Co₂NiSi₂ in #160 by AM05 (remark: doubtful: it includes the strain energy of another functional's geometry) -> formation energy from the elements -0.57 eV/atom
MnNbO₃ in #148 by DFT-LDA (remark: doubtful: it includes the strain energy of another functional's geometry) -> formation energy from the elements -2.41 eV/atom
Mg₃CdZn₃O₇ in #160 by MACE-MPA-0 (machine-learned potential) -> formation energy from the elements -1.99 eV/atom
ZrNi₂Zn₃ in #191 by DFT-LDA (remark: doubtful: it includes the strain energy of another functional's geometry) -> formation energy from the elements -0.36 eV/atom
CaAu₂Sn₇ in #139 by DFT (PBEsol) -> formation energy from the elements -0.23 eV/atom
C₆H₈N₂O₂S in #14 by HSE06+D3(BJ) (remark: doubtful: it includes the strain energy of another functional's geometry) -> formation energy from the elements -0.28 eV/atom
Ca₂NiI in #11 by r2SCAN meta-GGA (remark: doubtful: it includes the strain energy of another functional's geometry) -> formation energy from the elements -0.78 eV/atom
Ru₃NiGe₄ in #6 by DFT (PBEsol) -> formation energy from the elements -0.29 eV/atom